tetragonal RhTa₂ [I4/mcm, #140]; PBEsol; elastic stiffness coefficient c33 429.0 GPa; elastic stiffness coefficient c44 73.41 GPa; Drude plasma energy ħω_p averaged over directions 3.241 eV; basal-plane Drude plasma energy ħω_p 3.093 eV; unscreened plasma frequency along c 3.520 eV; ρ0λ averaged over transport directions 15.09 10⁻¹⁶ Ω m²
tetragonal Au₂RhY [I4/mmm, #139]; MACE-MPA-0 (machine-learned potential); formation energy from the elements -0.6 eV per atom
orthorhombic CaRa₃O₄ [Cmmm, #65]; HSE06; V/N 21 Å^3/atom
trigonal ordered Sn₁.₅Si₁.₅Pb [P3m1, #156], (101̄0) biaxial strain, ε∥ = +1%, ε⊥ = 0; r2SCAN (remark: doubtful: differences from other cells or methods may come from unequal k-meshes, smearings or other settings); minimum optical phonon frequency ω_min at the Γ point (imaginary modes negative) 31.82 cm⁻¹
tetragonal Mn₃Nb₂V [P4/mmm, #123]; PET-OMat-S (machine-learned potential); elastic stiffness coefficient c44 66.46 GPa; Hill-averaged Poisson ratio 0.313; longitudinal wave speed cL in a polycrystal 6.327 km/s; transverse wave speed cT in a polycrystalline solid 3.301 km/s; Debye temperature derived from elastic moduli 460.1 K
K2TlPBr6 [R-3]; DD-RSH-CAM; calculated min. direct gap 2.550 eV
cubic Ru₂ZrSi [Fm3̄m, #225], under 1.5 GPa; PET-MAD-S 1.6 (machine-learned potential); V/N 15 Å^3/atom
CoCrF6 [R-3]; r2SCAN (remark: not the ground state; doubtful: the run may have ended in a false, metastable or unconverged electronic or spin state); minimum optical phonon frequency ω_min at the Γ point (imaginary modes negative) -100.6 cm⁻¹
tetragonal PdPtAl₂ [P4/mmm, #123]; HSE12s; bulk modulus K 183 GPa
monoclinic Zn₃CdSe₃Te [Cm, #8], +1.5% uniaxial strain parallel to [001]; PBEsol; minimum optical phonon frequency ω_min at the Γ point (imaginary modes negative) 29.21 cm⁻¹
cubic Al₂FeMn [Fm3̄m, #225]; PBEsol; minimum optical phonon frequency ω_min at the Γ point (imaginary modes negative) 212.4 cm⁻¹
hexagonal La₂NaC₃O₉F [P6̄m2, #187]; r2SCAN+D3(BJ); calculated bandgap 4.3 eV
monoclinic GaAlIn₃Sc₃N₈ [P2/m, #10]; r2SCAN; formation energy from the elements -0.9 eV per atom
trigonal Zn₅MgS₃Se₃ [P3m1, #156], (0001) biaxial strain, ε∥ = +2.4%, ε⊥ = 0; HSE06; calculated min. direct gap 2.651 eV
monoclinic GaSiTe₃ [C2/m, #12]; r2SCAN+rVV10; mean distance between the gallium site and the 6 closest atoms 2.861 Å
cubic Mg₆NPSb₂ [Fm3̄m, #225]; r2SCAN+rVV10; electron band mass 0.20 m0
rhombohedral ZnBeSe₂ [R3m, #160]; r2SCAN; mean electronic dielectric constant ε∞ 5.955; direction-averaged n(0) 2.440; birefringence n∥ − n⊥ relative to the optic axis 0.028
InBiSe [P21/m]; HSE06+D3(BJ); V/N 31 Å^3/atom
tetragonal Ca₄AsSeSCl [I4̄m2, #119], +1% uniaxial strain parallel to [100]; HLE17; calculated bandgap 1.9 eV
tetragonal Zn₂ZrSi [P4/mmm, #123]; AM05; density of states N(E) averaged over approximately EF ± 0.2 eV 0.268 states/eV per atom; mean Fermi velocity ⟨vF⟩ 7.938 10⁵ m/s
orthorhombic ordered AlAs₀.₂₅Sb₀.₇₅ [Pmm2, #25]; r2SCAN; formation energy from the elements -0.3 eV per atom
orthorhombic PdCs₂Br₃Cl [Amm2, #38]; r2SCAN (remark: without LO-TO splitting); highest Γ-point phonon frequency 289 cm⁻¹
rhombohedral InCuGe₂O₆ [R3, #146]; r2SCAN; V/N 10 Å^3/atom
monoclinic HgCd₃Se₃Te [Cm, #8]; PET-MAD-S 1.6 (machine-learned potential); V/N 31 Å^3/atom
TaNb2S2Se4 [P3m1]; r2SCAN+rVV10; V/N 21 Å^3/atom
tetragonal Ag₂RhMg₃ [P4/mmm, #123]; PET-MAD-S 1.6 (machine-learned potential); bulk modulus K 78 GPa
orthorhombic PdPtHf₂ [Amm2, #38]; optB88-vdW; density of states N(E) averaged over approximately EF ± 0.2 eV 0.534 states/eV per atom; mean Fermi velocity ⟨vF⟩ 3.707 10⁵ m/s
tetragonal ZnLiCsTe₂ [I4̄m2, #119]; r2SCAN (remark: without LO-TO splitting); highest Γ-point phonon frequency 328 cm⁻¹
triclinic AuCaF₅ [P1̄, #2], under biaxial strain of +1% in the (001) plane; r2SCAN; perpendicular strain ε⊥ along the (001) normal -0.745 %
Mg2Hg5STe6 [R3m]; PET-OMat-S (machine-learned potential); shear modulus (VRH average) 13.22 GPa; polycrystalline Young's modulus (Hill) 35.07 GPa; elastic stiffness coefficient c11 55.08 GPa; elastic stiffness coefficient c12 24.43 GPa; elastic stiffness coefficient c13 21.46 GPa; elastic stiffness coefficient c33 58.65 GPa
rhombohedral ZrAlCN [R3m, #160]; OFR2; formation energy from the elements -0.9 eV per atom
tetragonal PtMn₂Ge [P4/mmm, #123], -3.6% uniaxial strain parallel to [100]; HSE12; magnetization M 2.2 Bohr magnetons per atom